According to PBEsol, DyICl2 [C2/m] has a non-f band gap (PBEsol, valence from the Hubbard-I limit) of 3.3 eV. According to PBEsol, Cs2PrTe2I [P-3m1, No. 164] has a non-f band gap (PBEsol, valence from the Hubbard-I limit) of 1.4 eV.